First-principles data

DFT-PBE run on InAl2GaS6 (Cm, No. 8) (remark: doubtful) finished: reciprocal of the direction-averaged inverse hole effective mass = 1.029 m_0
MS2 run on Heusler TaRu2Al (Fm-3m), at 5 GPa finished: average volume per atom = 14 Å³/atom